Calculated properties

With SevenNet-0 (machine-learned potential), we obtain for CoMn2Pd9 in I4/mmm (56% unlike-species pairs, I4/mmm ordering) an energy difference ΔE with respect to the P4/mmm ordered configuration of -0.457 meV/atom.
Calculations on ordered ScAs0.5Sb0.5 in Fd-3m with hybrid DFT (HSE06) (remark: doubtful: it includes the strain energy of another functional's geometry) yield an energy difference ΔE with respect to the P4/mmm ordered configuration of -47.58 meV/atom.
With DFT (r2SCAN), we obtain for Pb3CdS4 in P4/mmm (P4mm order) an energy difference ΔE with respect to the P4/mmm ordered configuration of 0.002 meV/atom.
With DFT (r2SCAN), we obtain for ScAu6Zn in Cm (remark: doubtful: it includes the strain energy of another functional's geometry) an energy difference ΔE with respect to the P4/mmm ordered configuration of 0.140 meV/atom.
Calculations on InN2Zr in Fd-3m with hybrid DFT (HSE06) (remark: doubtful: it includes the strain energy of another functional's geometry) yield an energy difference ΔE with respect to the P4/mmm ordered configuration of 52.65 meV/atom.
With DFT (PBEsol), we obtain for RuTi3Zn2 in I4/mmm (56% unlike-species pairs, I4/mmm ordering) an energy difference ΔE with respect to the P4/mmm ordered configuration of 28.13 meV/atom.
With DFT (LDA), we obtain for ordered SrTe0.25Se0.75 in I4/mmm (remark: doubtful: it includes the strain energy of another functional's geometry) an energy difference ΔE with respect to the P4/mmm ordered configuration of 2.307 meV/atom.
With optB88-vdW, we obtain for ordered Ba0.75Ca0.25S in Pmma (remark: doubtful: it includes the strain energy of another functional's geometry) an energy difference ΔE with respect to the P4/mmm ordered configuration of -2.314 meV/atom.
Calculations on Mo3Nb2Ta in I4/mmm (67% unlike-species pairs, I4/mmm ordering) with N12 (remark: doubtful: it includes the strain energy of another functional's geometry) yield an energy difference ΔE with respect to the P4/mmm ordered configuration of 0.587 meV/atom.
With SG4, we obtain for AgHfZr in I4mm (remark: doubtful: it includes the strain energy of another functional's geometry) an energy difference ΔE with respect to the P4/mmm ordered configuration of -1.432 meV/atom.
With vdW-DF-C09, we obtain for Hf3NiRu2 in I4/mmm (56% unlike-species pairs, I4/mmm ordering) (remark: doubtful: it includes the strain energy of another functional's geometry) an energy difference ΔE with respect to the P4/mmm ordered configuration of 8.204 meV/atom.
With GAM, we obtain for HfNb4Ta3 in I4/mmm (remark: doubtful: it includes the strain energy of another functional's geometry) an energy difference ΔE with respect to the P4/mmm ordered configuration of 2.123 meV/atom.
With MACE-MPA-0 (machine-learned potential), we obtain for RuZn2Zr3 in I4/mmm (56% unlike-species pairs, I4/mmm ordering) an energy difference ΔE with respect to the P4/mmm ordered configuration of 24.20 meV/atom.
Calculations on ordered Cd0.5Hg0.5Se in Fd-3m with r2SCAN+SOC (remark: doubtful: it includes the strain energy of another functional's geometry) yield an energy difference ΔE with respect to the P4/mmm ordered configuration of 19.69 meV/atom.
Calculations on Cu9Pd2Pt in I4/mmm (67% unlike-species pairs, I4/mmm ordering) with N12 (remark: doubtful: it includes the strain energy of another functional's geometry) yield an energy difference ΔE with respect to the P4/mmm ordered configuration of -2.896 meV/atom.
Calculations on CaS2Sn in R-3m with hybrid DFT (HSE06) (remark: doubtful: it includes the strain energy of another functional's geometry) yield an energy difference ΔE with respect to the P4/mmm ordered configuration of 42.28 meV/atom.